According to r2SCAN, an O atom (bonded to 2 In, 1 Ga and 1 Zn; 2.60 Å from the defect) at interstitial H (charge +1; as a hydroxyl; nearest metals In at 2.5 Å, Zn at 2.5 Å, Zn at 2.7 Å, Zn at 2.7 Å and In at 2.7 Å) in amorphous InGaZnO₄ quenched at 270 K/ps (remark: not checked against measurements; a learned potential made the glass; without the cell's charged background, about 0.2 eV higher per unit of positive charge; with the core hole its sign may differ) has an initial-state O 1s binding-energy shift (relative to its element's mean in the defect-free film) of 0.25 eV and an initial-state O 1s binding-energy shift (relative to the same atom without the defect) of 0.27 eV.